Simulation summary

formula  space group  theory  energy of formation [eV/atom]  experiment
Y3Cu2Al7  R-3m  r2SCAN  -0.54  -
tetragonal MnO (manganese(II) oxide)  I-4m2  r2SCAN  -1.91  MnO (Fm-3m): formation enthalpy = -384.9 kJ/mol (298 K)
monoclinic (SF3)(BF4) (trifluorosulfonium tetrafluoroborate)  P21/m  HSE06+D3  -2.30  (SF3)(BF4) (phase not stated): formation enthalpy = -2025 kJ/mol, or -2.332 eV/atom (298 K)
Ni2TiO4  Fd-3m  r²SCAN+U  -2.12  -
Mg3GeBr3  Pm-3m  PBEsol  -0.78  -
monoclinic Li2 Mg1 Nb2 O8 Ta2  Pm  r2SCAN  -2.66  -
orthorhombic Bi7 Ga2 O11  Aem2  r2SCAN  -1.30  -
monoclinic Sc4 Se1 Te4  C2/m  r²SCAN+rVV10  -1.51  -
tetragonal Nb4 O7 Ta6  P4/mmm  r2SCAN  -1.77  -
LaAuO  R-3m  optB86b-vdW  -2.25  -
InAl2F9  P321  r2SCAN  -3.49  -
RbCa2Y3In2Te8  C2/m  r2SCAN  -1.45  -